When the band of the skeletal bend at N bonded to two C and Mo (mixed with the skeletal bend at Mo bonded to three N and O; one mode per cell) at the reacting site after the step O-H* + Mo(NtBu)2(NMe2)2 → O-Mo(NtBu)2(NMe2)* + HNMe2 on SiO2(101) (α-cristobalite, 4.9 single silanols/nm²) (simulation cell of 1.6 nm²) is calculated with rev-vdW-DF2 (remark: not checked against measurements; the product may have lower forms), the absolute IR intensity A per cell (E-field perpendicular to the surface) is 0.1 km/mol. We ran PBEsol on the band of the scissor of AsH2 bonded to Si (one mode per cell) at the reacting site after the step AsH3(g) → AsH2* + H* (at the two atoms of one dimer (bare Si and bare Ge)) on clean (2 × 1) Si(001) surface (simulation cell of 2.4 nm²) (remark: not checked against measurements; the product may have lower forms; rough, from few k-points) and found that its infrared band strength per cell, summed over the two in-plane axes is 35 km/mol. We ran rev-vdW-DF2 on the band of the bend of NH bonded to two Si (one mode per cell) at the reacting site after the step N-MoF5* + NH3 → N-MoF4(NH2)* + HF (earlier: MoF6 binds at N-H and loses F as HF; one surface proton had also moved) on β-Si3N4(0001) with 6.0 NH2/nm² and 6.0 NH/nm² (simulation cell of 1.5 nm²) (remark: not checked against measurements; the product may have lower forms) and found that its absolute IR intensity A per cell (E-field perpendicular to the surface) is 3.2 km/mol.